The 13 O atoms (those within 4 Å of the defect) at an O vacancy holding one H (charge +1; as H on metal; the missing O was bonded to 1 In and 2 Ga; nearest metals Ga at 1.8 Å, Ga at 1.9 Å, In at 2.1 Å, Ga at 3.0 Å and Ga at 3.3 Å) in amorphous oxide of In and Ga in the atomic ratio 1:2 was studied in DFT (r2SCAN) (remark: not checked against measurements; a learned potential made the glass; without the cell's charged background, about 0.2 eV higher per unit of positive charge), where its mean initial-state ΔE_B(O 1s) relative to the same atoms with no defect equals 0.26 eV. the product complex of the gas-phase protolysis Ir(CH2CHCHCH2)Cp + CH3OH → Ir(CH2CHCHCH2)(CH3O) + CpH (singlet) was studied in ωB97M-V//ωB97X-D3(BJ) (remark: not checked against measurements), where its enthalpy relative to the separated reactants at 298 K equals 86.9 kJ mol⁻¹.